Calculated properties

With LC-ωPBE-D3(BJ)/SMD//B3LYP-D4, we obtain for aqueous-phase scission of the indium–arsenic bond in InCl2(H2O)-AsH2 (a molecular model for InAs) by H3PO4 (pathway with the entering group first bound to the metal, at 1 M etchant with 3 more explicit waters) (remark: this method missed its lab check; the metal has fewer neighbors than in many solids, so may react far more easily than its film; the metal may hold too few waters; ωB97M-V's barriers on metals are below measured ones) a ΔG‡ at 25 °C (maximum rise in G from the reactants or any prior minimum) of 46.8 kJ/mol and a log10 k (Eyring, per bond, k in s⁻¹, 25 °C, 1 M etchant) of 4.6.